First-principles data

Task: estimate the r2SCAN+rVV10 result for C2H8I6N4S2 [C2/c, no. 15].
Answer: V/N 19.6 Å^3/atom

Q: What does r2SCAN+rVV10 give for Zn(HSeO3)2·2H2O [P21/c, no. 14]?
A: The mean Bader basin volume V_Bader of Zn is 8.8 Å^3, the mean Bader basin volume V_Bader of H is 1.7 Å^3, the mean Bader basin volume V_Bader of Se is 15.2 Å^3 and the mean Bader basin volume V_Bader of O is 15.4 Å^3.

Task: estimate the r2SCAN+U result for NbMnBa2O6 [I4/mmm, no. 139].
Answer: B/G 1.65, longitudinal sound velocity 6.40 km/s, transverse sound velocity 3.70 km/s, mean sound velocity v_m 4.11 km/s, θ_D 515 K and minimal lattice thermal conductivity (k_min) 1.4 W/(m·K)

Q: What does r2SCAN give for NbHfSc2N4 [P2/m, no. 10]?
A: The volume-normalised absorption cross-section of a small spherical particle in water over 400–700 nm is 43 μm²/μm³ and the volume-normalised absorption cross-section of a small spherical particle in water over 700–1350 nm is 4.1 μm²/μm³.

Q: What does r2SCAN+SOC give for NaBaB9O15 [R3c]?
A: The valence-band spin splitting is 0.00 meV and the conduction band spin-splitting energy is 0.00 meV.

Task: estimate the r2SCAN result for MgMoSn4 [I4/mcm].
Answer: volume-normalised absorption cross-section of a small spherical particle in water over 400–700 nm 8.7 μm²/μm³ and volume-normalised absorption cross-section of a small spherical particle in water over 700–1350 nm 5.0 μm²/μm³

Q: What does r2SCAN give for CuY2B4O10 [P21/c, no. 14]?
A: The elastic stiffness constant C44 is 125 GPa, the elastic stiffness constant C55 is 112 GPa, the elastic stiffness constant C66 is 98.1 GPa, the elastic stiffness constant C15 is -8.7 GPa, the elastic stiffness constant C25 is -2.0 GPa and the elastic stiffness constant C35 is 3.1 GPa.

Q: What does r2SCAN give for AgZr5Sb3 [P63/mcm, no. 193]?
A: The volume-normalised absorption cross-section of a small spherical particle in water over 400–700 nm is 16 μm²/μm³ and the volume-normalised absorption cross-section of a small spherical particle in water over 700–1350 nm is 5.4 μm²/μm³.

Task: estimate the r2SCAN+rVV10 result for barium hexathiodiphosphate(IV) (Ba2P2S6) [P21/c, no. 14].
Answer: bulk modulus K 29 GPa

Q: What does r2SCAN give for WMoCr [I4mm]?
A: The free-carrier plasma frequency is 5.00 eV, the square root of the mean-square Fermi velocity is 4.90 ×10⁵ m/s, the ρ_0λ product is 10.8 ×10⁻¹⁶ Ω m², the smallest intraband plasma frequency is 4.97 eV, the Drude plasma energy (maximum over directions) is 5.05 eV and the electrical resistivity times electron mean free path (ρ·λ) for transport along the best axis is 10.1 ×10⁻¹⁶ Ω m².

Task: estimate the HSE06 result for IrFeB [Fdd2, no. 43].
Answer: calculated energy gap 0.00 eV

Q: What does r2SCAN give for Zn3AuBa [I4mm, no. 107]?
A: The width of the photon-energy range with hyperbolic dispersion is 0.00 eV and the average interband contribution to Im(ε) in the 800–2500 nm range is 43.

Q: What does r2SCAN+rVV10 give for Cd2As3I [C2/c]?
A: The B/G is 1.98, the longitudinal sound velocity is 3.55 km/s, the transverse sound velocity is 1.95 km/s, the mean sound velocity v_m is 2.17 km/s, the θ_D is 217 K and the minimal lattice thermal conductivity (k_min) is 0.46 W/(m·K).

Q: What does r2SCAN give for PtIrNbTi [Pmmm, no. 47]?
A: The electron occupation of the 3d subshell per titanium atom is 2.8, the mean energy of the filled titanium 3d states measured from the Fermi level is -2.00 eV, the electron occupation of the 4d subshell per niobium atom is 4.3, the mean energy of the filled niobium 4d states measured from the Fermi level is -2.75 eV, the electron occupation of the 5d subshell per iridium atom is 7.9 and the mean energy of the filled iridium 5d states measured from the Fermi level is -3.28 eV.

Q: What does r2SCAN give for the 99Ru Mössbauer effect in RuY2B6 [Pbam, no. 55]?
A: The Ru isomer shift δ (vs. Ru metal) is -0.24 mm/s, the quadrupole coupling eQV_zz at the Ru site is -0.24 mm/s, the electric field gradient V_zz at Ru is -3.09 ×10²¹ V/m² and the asymmetry parameter of the electric field gradient at Ru is 0.27.

Q: What does r2SCAN give for Nb3Hf2P2 [C2/m, no. 12]?
A: The V/N is 17.3 Å^3/atom.